According to r2SCAN+U, WMoO3 (space group R-3) has a formation energy from the elements of -1.74 eV atom⁻¹.

At the r2SCAN level, Ru₇MnSi₈ (space group R3) shows a net spin moment of 0.00 μB per atom.

At the r2SCAN level, rutile HfO₂ (space group P4₂/mnm) shows a density of 9.27 g/cm3, a decomposition energy (negative if stable) of 41 meV per atom and an energy of cohesion of 7.78 eV atom⁻¹. As measured, HfO2 (phase not stated) has a density of 10.108 g/cm³ (X-ray diffraction) and a cohesive energy of 7.98 eV per atom (atomization enthalpy at 298 K, from measured heats, thermochemical cycle).

According to r2SCAN, a MnCuNaSe₂(011̄2) slab (space group P3m1) has a surface energy per unit area of 0.43 J/m^2.

According to r2SCAN, LuFe4B (space group P6/mmm) has a largest site-resolved magnetic moment of 2.77 μB, a net magnetization of 1.28 T, a magnitude of the spin polarization at the Fermi level of 7 % and an energy advantage of parallel spin alignment over the best alternative arrangement of 26 meV per magnetic atom. In the lab, it shows a saturation moment per atom of 0.87 μB (CeCo4B type, 4.2 K).

At the r2SCAN level, CuLaSrN₂ (space group I4mm) shows a calculated energy gap of 0.68 eV.

According to r2SCAN+U, Mo₃Fe₄O₁₄ (space group P4₂/mcm) has a largest site-resolved magnetic moment of 3.92 μB, a net magnetization of 0.00 T and an energy advantage of parallel spin alignment over the best alternative arrangement of -149 meV per magnetic atom.

At the r2SCAN+rVV10 level, TiPb₂O₆ (space group Pbcn) shows a formation energy from the elements of -1.79 eV atom⁻¹.

At the r2SCAN+U level, CuSiF₆ (space group P1̄) shows a cell volume per atom of 10.9 Å³/atom.

At the r2SCAN level, YMn2GaGe (space group I4mm) shows a cell volume per atom of 18.1 Å³/atom.

According to r2SCAN+rVV10, Cd₃SeS₂ (space group Fdd2) has a density of 5.09 g/cm3, a decomposition energy (negative if stable) of 5 meV per atom and an energy of cohesion of 2.90 eV atom⁻¹.

At the PBEsol level, rocksalt ZnO shows a net spin moment of 0.00 μB per atom. As measured, ZnO (P63mc) has a saturation moment per atom of 0.0045 μB (298 K, defect-induced, 480 nm sputtered oxygen-tuned film; thicker films diamagnetic, SQUID magnetometry).